compound & symmetry & system & method & formation energy E$_f$ [eV] \\
\hline
BiCs$_4$Rb$_2$Sb & #187 & neutral Sb vacancy (VSb), 32-atom cell, chemical potentials of the pure elements & PBEsol & 2.28 \\
Ti2ZnAl & P4/mmm & neutral C interstitial, 32-atom cell, from the pure elements & r2SCAN & -0.83 \\